First-principles data

Formula	Symmetry	System	Theory	Remark	Result
cubic diamond (C)	-	C_i-C_i complex, charge +1, spin 1/2, about C2h symmetry, nucleus: C with 4 C at 1.51 to 1.55 Å, 2.13 Å from the atom with the most spin, mean of 4 alike	HSE06	-	smallest-magnitude principal value of the ¹³C hyperfine tensor 27.3 MHz; ¹³C hyperfine tensor eigenvalue with the second-largest absolute value 28.4 MHz; ¹³C hyperfine principal value Azz (largest in magnitude) 40.2 MHz; core-polarization contribution to the ¹³C isotropic hyperfine coupling constant -3.39 MHz
Si	-	Ta_i, charge +1, spin 1, about C3v symmetry, nucleus: Si with 4 Si at 2.34 to 2.35 Å, 4.54 Å from the atom with the most spin, mean of 6 alike	PBEsol on HSE06 geometries	the ground state is unsure; sensitive to the k-mesh	Voronoi atomic spin population ρ 0.007 electrons
CH2C(O)O + O → CHC(O)O + OH reaction with all species adsorbed on Mo(321)	-	-	optB88-vdW//rev-vdW-DF2	not checked against measurements	ΔE_rxn (species adsorbed separately) 0.35 eV
a-Al3O3N	-	reaction Al-N + H2O → Al-OH + H-N of one molecule with one Al-N bond, at one bond of length 1.87 Å chosen for a low saddle-point energy, nearest neighbours 3 O and 1 N for the attacked Al and 4 Al for the leaving N (at 87°, 116° and 129° relative to the bond)	PBE0-D3(BJ) on r²SCAN+rVV10 geometries	the same calculation in r2SCAN+rVV10 missed its lab check on reaction energies; a learned potential made the glass; other bonds change too; the search is unsure in glasses with a metal; the attacked bond doesn't fully break	energy of the product minus that of the free molecule plus the empty glass 0.21 eV
surface dissociation step AlBrCl* + * → AlCl* + Br* on Al/Sc-terminated Al3Sc(111)	-	-	rev-vdW-DF2	this method missed its lab check	energy barrier for the surface reaction from the adsorbed initial state 0.13 eV
an isolated pair of neutral O and Zn atoms	-	lowest electronic state found, head-on collision, by centre-of-mass energy	scalar-relativistic LDA	not checked against measurements	closest-approach distance at 1 eV 1.314 Å; closest-approach distance at 3 eV 1.259 Å; closest-approach distance at 10 eV 1.143 Å; closest-approach distance at 30 eV 0.982 Å; closest-approach distance at 100 eV 0.763 Å; closest-approach distance at 300 eV 0.566 Å
amorphous indium-zinc oxide (5:1 In:Zn)	-	In atom (neighbours O at 2.10, 2.13, 2.13, 2.18 and 2.19 Å; H at 2.12 Å; nearest metal Zn at 3.07 Å; 2.12 Å from the defect) at interstitial H (charge 0; as H on metal; nearest metals In at 2.0 Å, In at 2.1 Å, Zn at 3.1 Å, In at 3.2 Å and In at 3.5 Å)	HSE06 on r²SCAN geometries	a learned potential made the glass; the structure isn't a minimum in HSE06; this form is never the stable one in HSE06	s-orbital spin population in the atom's PAW sphere -0.010 electrons; np↑ − np↓ within the atomic PAW sphere 0.001 electrons; atomic d spin population ρd within the PAW radius 0.018 electrons
bare Co(0001)	-	Hf atom (bonded to 4 Cl, and to 3 Co of the surface) of intact adsorbed HfCl4, coverage 1.19 per nm²	RPBE ΔSCF on r²SCAN+rVV10 geometries	not checked against measurements; about the mean of a spin-split line; less sure for a transition metal in a compound	XPS chemical shift of Hf 4f7/2 vs. Hf bonded to 4 Cl in HfCl4(g) (adsorbate-free surface work function added) -3.64 eV
single Ti adatom on free-standing monolayer h-BN with a six-atom ring vacancy	-	at its final position after adsorption	r²SCAN+rVV10	-	net Bader charge of Ti 1.43 e; Hirshfeld spin population of Ti, N↑ − N↓ 1.37 μB; total magnetic moment 2 μB; nearest-neighbor Ti–N distance 2.06 Å; nearest-neighbor Ti–B distance 2.34 Å
a-InGaZnO (In:Ga:Zn = 2:3:1)	-	O atom (bonded to 2 In and 1 Ga at 1.82 to 2.26 Å), quenched structure 2, no defects	HSE06 on r²SCAN geometries	such values missed their lab check; a learned potential made the glass	NQCC C_Q for ¹⁷O -4.46 MHz
reaction cod* + O* → cyclo[CCH2CH2CHCHCH2CH2CH]* + OH* on Ir(211)	-	cod: 1,5-cyclooctadiene	RPBE//rev-vdW-DF2	-	reaction barrier referenced to the separately adsorbed reactants 1.55 eV
SiO2 on Si0.75Ge0.25(110) pseudomorphic to Si	-	Si dangling bond (backed by three Si, a centre of the Pb family) near the interface, 0.9 Å into the Si0.75Ge0.25 from interface 1, total charge 0, reaction: Si• + H2 → Si-H + H	r²SCAN + transition-state theory with a kT/h prefactor	one path at one site in one model; the released atom ends up bonded, not free; the products have a lower arrangement; the same calculation in HSE06 missed its lab check	common logarithm of the zero-point-corrected back-reaction rate in s⁻¹ at 125 °C 6.6; common logarithm of the zero-point-corrected back-reaction rate in s⁻¹ at 400 °C 9.4
a-InGaZnO4 obtained at a quenching rate of 3 K ps⁻¹	-	Ga atom (bonded to 4 O; 2.72 Å from the defect) at an O vacancy (charge +2; the missing O was bonded to 3 Ga; nearest metals Ga at 1.7 Å, Ga at 2.1 Å, Ga at 2.7 Å, Ga at 2.7 Å and In at 3.3 Å)	r²SCAN	not checked against measurements; a learned potential made the glass; includes a lasting rearrangement of the glass; without the cell's charged background, about 0.2 eV higher per unit of positive charge; with the core hole its sign may differ	initial-state ΔBE(Ga 1s) vs. the Ga mean in the defect-free film 0.02 eV; change in the atom's initial-state Ga 1s binding energy on introducing the defect 0.06 eV
a-InGaZnO (In:Ga:Zn = 1:2:1)	-	Ga atom (bonded to 4 O; 3.67 Å from the defect) at an O vacancy (charge 0; the missing O was bonded to 2 Ga and 1 Zn; nearest metals Zn at 1.6 Å, Ga at 1.6 Å, Ga at 1.6 Å, Ga at 3.1 Å and Ga at 3.3 Å)	r²SCAN	not checked against measurements; a learned potential made the glass; with the core hole its sign may differ	initial-state ΔBE(Ga 1s) vs. the Ga mean in the defect-free film 0.06 eV; change in the atom's initial-state Ga 1s binding energy on introducing the defect -0.09 eV
NiAs-type PdSb	-	after r2SCAN structural relaxation	r²SCAN + Boltzmann transport with a constant relaxation time	this method missed its lab check on Hall coefficients for a constant mean free path	295 K ordinary Hall coeff. (low field, B along a, − for electrons, + for holes) 0.050 ×10⁻¹⁰ m³/C; ordinary part of the weak-field Hall coefficient at 295 K for H//c (RH < 0 if electron-like) -1.13 ×10⁻¹⁰ m³/C; orientationally averaged weak-field ordinary Hall coefficient at 295 K -0.344 ×10⁻¹⁰ m³/C
OH at the β-Si3N4(0001) surface with F and NH densities of 6.0 and 6.0 per nm²	-	molecular adsorption, coverage 0.67 nm⁻²	r²SCAN+rVV10	the gap nearly closes, so it's sensitive to the cell and method; a bond of the surface opens	non-local dispersion part of the adsorption energy -0.11 eV; ΔE_ZPE on adsorption 0.17 eV; ω_max of the adsorbate (harmonic) 3596 1/cm
Au_i in amorphous Ta2N	-	relaxed from the largest voids, site-averaged	r²SCAN	a learned potential made the glass	Bader partial charge of gold at rest, not at the saddle point -1.18 e; Bader volume of Au at its equilibrium site 21.3 Å^3; on-site magnetic moment of gold in its relaxed configuration 0.0 μB; minimum interatomic distance to Au at its resting site 2.54 Å
wurtzite Zn0.67Mg0.33O with 8.33% Ca on the cation sublattice	-	no applied stress, one SQS realization with cell contents Zn28Mg16Ca4O48, uniformly poled (one domain)	LDA	not checked against measurements	elastic stiffness constant C11 200 GPa; elastic stiffness constant C12 123 GPa; elastic stiffness constant C13 111 GPa; elastic stiffness constant C33 170 GPa; elastic stiffness constant C44 41 GPa
reaction CNH* → NH* + C* on Ni/Si-terminated NiSi(010) (axes b < a < c)	-	-	RPBE//rev-vdW-DF2	-	energy barrier for the surface reaction from the adsorbed initial state 1.19 eV
the gas-phase reaction HMe-amd → CH3NC(CH3)NCH2 + H2	-	HMe-amd: N,N'-dimethylacetamidine	ωB97M(2)//PBE0-D3(BJ)	not checked against measurements	reaction enthalpy at 298 K 137.1 kJ/mol
AlMe2Cl adsorbed on amorphous SiO2 with 4.1 F per nm²	-	coverage 0.69 per nm², intact	ωB97M-V//r²SCAN+rVV10	not checked against measurements; one small patch, and a learned potential made the glass; counts from the monomer, though the vapour can be largely dimers; the surface is metastable, as it has a lower form; at best metastable, as a reacted form is lower in r2SCAN+rVV10	energy of adsorption, negative when adsorption is favorable -0.73 eV
gaseous GeCl2(NiPr2)	-	name: dichloro(diisopropylamido)germanium	ωB97M-V//ωB97X-D3(BJ)	not checked against measurements	adiabatic ionization potential 7.07 eV
hexagonal La2O3	P-3m1	interstitial H next to interstitial H, charge -1, spin 1/2, about C2 symmetry, nucleus: La with 7 O at 2.35 to 2.74 Å, 4.8 Å from the atom with the most spin, mean of 2 alike	DD-PBE0 on HSE06 geometries	this charge is never the stable one	Voronoi atomic spin population ρ 0.004 electrons
a-InGaZnO (In:Ga:Zn = 10:1:1)	-	O atom (bonded to 3 In and 1 Zn; 3.54 Å from the defect) at interstitial H (charge -1; as a hydroxyl; nearest metals In at 2.4 Å, In at 2.5 Å, In at 2.6 Å, In at 2.7 Å and In at 2.9 Å)	LAK on r²SCAN geometries	such values missed their lab check; a learned potential made the glass; the structure isn't a minimum in HSE06; it may ionize in a larger cell; metals trap two of the electrons, and in HSE06 such forms are almost never as stable as charge +1; includes a lasting rearrangement of the glass	NQCC C_Q for ¹⁷O -2.48 MHz